Calculated properties

| formula | space group | theory | result |
|---|---|---|---|
| CuInPt2 (221) surface | No. 123 | r2SCAN meta-GGA | workfunction 4.54 eV |
| layered LiMoO2 | No. 166 | DFT (PBEsol) | formation energy per atom -1.94 eV atom⁻¹ |
| F6MnNi | No. 148 | r2SCAN+U | G 40 GPa; Young's modulus (Y) 89 GPa |
| AlAsGa2Se3 | No. 1 | r2SCAN meta-GGA | G 30 GPa; Young's modulus (Y) 74 GPa |